{"compound": "RuRh3", "system": "(100) film, about 8 Å thick, with Os for the outermost Ru", "method": "DFT (r2SCAN)", "work function [eV]": 5.24}
{"compound": "HNiOCl", "space_group": "P6_3mc, hexagonal", "method": "DFT (PBEsol)", "net moment [μB/atom]": 0.50}
{"compound": "Ni6TiSi4", "space_group": "P-6m2", "method": "DFT (r2SCAN)", "volume [Å³/atom]": 11.7}
{"compound": "AlIn3PAsSb2", "space_group": "Amm2, orthorhombic", "method": "OFR2", "energy of formation [eV/atom]": -0.23}
{"compound": "Hg2ZnCdS4", "space_group": "Cm, monoclinic", "method": "MS-B86bl", "energy of formation [eV/atom]": -0.34}
{"compound": "V4W3Cr", "space_group": "P4/mmm, tetragonal", "method": "MS-PBEl", "density of states within about 0.4 eV of the Fermi level [states/eV per atom]": 0.923}
{"compound": "CdZn5S4Te2", "space_group": "P3m1", "system": "Bi substituting for Te (site 1 of 2), 1 in 8", "method": "DSH", "remark": "doubtful: a missing or small moment may come from starting with too little spin, or none", "calculated gap between filled and empty levels [eV]": 0.000, "net spin moment of the cell [μB]": 0.000, "largest spin moment on one atom [μB]": 0.000}
{"compound": "Sc2Fe3Ir", "space_group": "R-3m", "system": "neutral Fe-on-Sc antisite, 24-atom cell", "method": "DFT (r2SCAN)", "density of states within about 0.4 eV of the Fermi level [states/eV per atom]": 0.493, "spin polarisation near the Fermi level [%]": -20.82, "net spin moment of the cell [μB]": 31.23, "largest spin moment on one atom [μB]": 3.226}
{"compound": "V2MoGe6", "space_group": "C222, orthorhombic", "method": "DFT (PBEsol)", "bulk modulus [GPa]": 160}
{"compound": "Pt3PdS8", "space_group": "R-3m", "system": "sheet, 2 layers", "method": "HSE06+D3", "cleavage energy [J/m2]": 0.31}
{"compound": "potassium tritelluride", "space_group": "Pnma, orthorhombic", "system": "Bi replacing Te (6-fold site), 1 in 24", "method": "DFT (PBEsol)", "remark": "doubtful: it relaxed to a cell whose proportions differ from the given one's by over 8%", "substitution energy [eV]": 0.32}
{"compound": "CsTiTe2", "space_group": "C2/c, monoclinic", "system": "neutral Te-on-Ti antisite, 32-atom cell, from the pure elements", "method": "PET-OMat-S+D3(BJ) (machine-learned potential)", "defect formation energy [eV]": 1.67}
{"compound": "CsUHfTe5", "space_group": "Pmma, orthorhombic", "method": "hybrid DFT (HSE06)", "net moment [μB/atom]": 0.24}
{"compound": "Hf3GaN2", "space_group": "P6_3/mmc, hexagonal", "system": "neutral B at an interstitial site, 48-atom cell", "method": "DFT (LDA)", "density of states within about 0.4 eV of the Fermi level [states/eV per atom]": 0.296}
{"compound": "Nb3Ru5B2", "space_group": "P4/mbm", "system": "neutral Nb vacancy (8-fold site), 40-atom cell, from the pure elements", "method": "hybrid DFT (HSE06)", "remark": "doubtful: it includes the strain energy of another functional's geometry", "defect formation energy [eV]": 4.15}
{"compound": "GaAlSb2", "space_group": "Pca21", "system": "Si substituting for Ga, 1 in 8", "method": "hybrid DFT (HSE06)", "calculated gap between filled and empty levels [eV]": 0.000}